DFT results

H-covered InN(0001), reaction GeH4(g) + H* → GeH3* + H2(g) (exchange with a surface group; the molecule's H atom bonds to the surface group's H atom, and the rest of the molecule stays on the surface) at a surface In atom, H on three top atoms in four, 1.30 nm² cell by r2SCAN+rVV10 => d(H–H) at the TS (bond formed) 1.07 Å, transition-state interatomic distance of the Ge–H bond broken in the reaction 1.80 Å, transition-state interatomic distance of the In–H bond broken in the reaction 1.89 Å, lower bound on the size of the imaginary frequency along the reaction coordinate at the TS 738 cm^-1